First-principles data

We ran PBEsol on the (100) face of Y₃Pt₂Ni in #11 (10.9 Å thick film) and found that its density of states N(E) averaged over approximately EF ± 0.2 eV is 0.725 states/eV per atom.